Calculated properties

LaCrO3 (space group Pm-3m); r2SCAN+U; ρ 6.82 g/cm^3; decomposition energy (negative if stable) 38 meV atom⁻¹; vs observed: LaCrO3 (perovskite, Pnma): density 6.74 g/cm³
CaSnP2 (space group I-42d); HSE; theoretical E_g 2.05 eV